Simulation summary

SrGaAsO (P63mc) | r2SCAN | electron DOS effective mass 0.21 m₀ | effective DOS N_c (T = 300 K) 2.5e+18 cm⁻³ | ΔE to next CB 0.01 eV | effective hole mass 0.55 m₀ | DOS effective mass m*_DOS (holes) 1.2 m₀ | N_v at 300 K 3.3e+19 cm⁻³
Mn6NiGaN2 (Fm-3m) | r2SCAN | mean Bader charge on manganese atoms 0.77 e | mean Bader charge on nickel atoms -0.69 e | mean Bader charge on gallium atoms -0.60 e | mean Bader charge on nitrogen atoms -1.67 e
Al₂CuNiLa (P4/nmm) | r2SCAN | ⟨V_Bader⟩(La) 21.7 Å³ | ⟨V_Bader⟩(Ni) 25.0 Å³ | ⟨V_Bader⟩(Cu) 20.7 Å³ | ⟨V_Bader⟩(Al) 11.7 Å³
Sc5GaAl4 (P4/mmm) | r2SCAN | imaginary part of the interband dielectric function at 0.5 eV 9.9 | imaginary part of the interband dielectric function at 0.75 eV 16 | imaginary part of the interband dielectric function at 1 eV 18 | imaginary part of the interband dielectric function at 1.25 eV 26 | imaginary part of the interband dielectric function at 1.5 eV 38 | imaginary part of the interband dielectric function at 2 eV 30
CuZr₆C₄ (Cmcm) | r2SCAN | unscreened free-carrier plasma energy ħω_p 2.24 eV | minimum unscreened plasma energy over polarizations 1.63 eV | energy of the lowest plasmon mode 18.78 eV | solar absorptance of an opaque sample 50 % | luminous transmittance T_lum for a 10 nm thin film 34 % | hyperbolic bandwidth 0.00 eV
BiBa₂O₄ (I4/mmm) | r2SCAN | reflectance at a wavelength of 450 nm 16 % | reflectance at a wavelength of 550 nm 11 % | reflectance at a wavelength of 633 nm 7 % | reflectance at a wavelength of 650 nm 6 %
Cr4GaGeN2 (P-6m2) | r2SCAN | Cr 3d projected DOS at the Fermi level (states/eV per Cr atom) 0.82 | Ga 4s projected DOS at the Fermi level (states/eV per Ga atom) 0.018 | Ga 4p projected DOS at the Fermi level (states/eV per Ga atom) 0.12 | Ge 4s projected DOS at the Fermi level (states/eV per Ge atom) 0.059 | Ge 4p projected DOS at the Fermi level (states/eV per Ge atom) 0.37 | N 2p projected DOS at the Fermi level (states/eV per N atom) 0.11
RhNi₃Ca₂ (R3̄m) | r2SCAN | bulk modulus B 111 GPa
Pd₈Fe₂As (C2/m) | r2SCAN | E_f -0.18 eV per atom
Zn₄AuPt (C2/m) | r2SCAN | unscreened free-carrier plasma energy ħω_p 7.63 eV | minimum unscreened plasma energy over polarizations 6.74 eV | energy of the lowest plasmon mode 14.26 eV | localized surface plasmon resonance quality factor −ε_1/ε_2 at 633 nm 1.2 | solar absorptance of an opaque sample 26 % | luminous transmittance T_lum for a 10 nm thin film 33 %
BiSnP₂ (R3̄m) | r2SCAN | mean Bader charge on tin atoms 0.94 e | mean Bader charge on bismuth atoms 0.82 e | mean Bader charge on phosphorus atoms -0.88 e
MgZnPtO4 (Imma) | r2SCAN | Zn quadrupolar coupling magnitude 16.7 MHz | highest ν_NQR(Zn) 4.90 MHz
AuGeAs (C2) | r2SCAN | shear modulus 38.7 GPa | tensile modulus 99.2 GPa | lateral contraction ratio ν 0.28 | ρ 8.76 g/cm3 | hydrostatic bulk modulus 62.1 GPa | A_U 3.0
AgAuSb4 (P2/m) | r2SCAN+rVV10 | unscreened free-carrier plasma energy ħω_p 7.44 eV | minimum unscreened plasma energy over polarizations 7.09 eV | energy of the lowest plasmon mode 15.61 eV | localized surface plasmon resonance quality factor −ε_1/ε_2 at 633 nm 1.1 | solar absorptance of an opaque sample 19 % | luminous transmittance T_lum for a 10 nm thin film 11 %
PtIr₂Ni (Pmm2) | r2SCAN | ⟨V_Bader⟩(Ni) 9.9 Å³ | ⟨V_Bader⟩(Ir) 14.6 Å³ | ⟨V_Bader⟩(Pt) 15.5 Å³
PtMn₂MoN (P4/mmm) | r2SCAN | ω_p 5.15 eV | root-mean-square Fermi velocity 4.29 ×10⁵ m/s | product of resistivity and mean free path 8.86 ×10⁻¹⁶ Ω m² | ħω_p,min 5.01 eV | largest principal value of ω_p 5.22 eV | best-axis ρλ 8.80 ×10⁻¹⁶ Ω m²